First-principles data

We ran HSE06 hybrid DFT on the (100) tetragonal Al3As2P surface in I-4m2 (4.0 Å film) and found that its computed minimum direct band gap is 2.914 eV.
When hexagonal Mn4NbTi in P63mc is calculated with PET-OMat-S (machine-learned potential), the bulk elastic modulus is 185 GPa.
When ZrMoN2 in P-6m2 is calculated with DFT (PBE) (remark: doubtful: it includes the strain energy of another functional's geometry), the heat of formation is -0.85 eV atom⁻¹.
When SrLa in P-6m2 is calculated with SevenNet-0 (machine-learned potential), the bulk elastic modulus is 18 GPa.
We ran HSE06@PBE on a (001) slab of elemental silicon (Si) (5.4 Å film, hydrogen-capped) and found that its EA is 3.06 eV.
When Si on the P site in tetragonal aluminium phosphide (AlP) in I-4m2 (under -0.8% of biaxial strain in the (001) plane, 1 in 27) is calculated with DFT (PBEsol) (remark: doubtful: the moment doesn't fit the electron count, so bands are partly filled on this k-mesh), the net spin magnetisation per cell is 0.500 μ_B and the maximum atom-resolved spin moment is 0.068 μ_B.
When the (111) antifluorite dilithium selenide surface (6.9 Å film) is calculated with HSE06 hybrid DFT, the computed minimum direct band gap is 4.007 eV.
When Zn on the Ni site in tetragonal Al2CoNi in P4/mmm (1 in 8) is calculated with DFT (PBE), the D(E) averaged from about 0.4 eV below to about 0.4 eV above E_F is 0.526 states/eV per atom, the spin polarisation near the Fermi level is -4.71 % and the maximum atom-resolved spin moment is 0.547 μ_B.
We ran HSE06 hybrid DFT on a nanosheet of Bi3Sb4ScSe4Te8 (remark: doubtful) and found that its IP is 5.68 eV.
When Ag on the Mg site in magnesium metagermanate ilmenite (1 in 8) is calculated with PET-OMat-S (machine-learned potential), the substitution energy E_sub is 6.52 eV.
We ran DFT (PBE) on P on the N site (site 2 of 2) in orthorhombic HfN3Ti2 in Immm (16.7% P) and found that its D(E) averaged from about 0.4 eV below to about 0.4 eV above E_F is 0.427 states/eV per atom.
When the (010) surface of In2O3 in Pbcn (8.4 Å film) is calculated with MACE-MPA-0+D3(BJ) (machine-learned potential), the surface energy γ is 1.60 J m-2.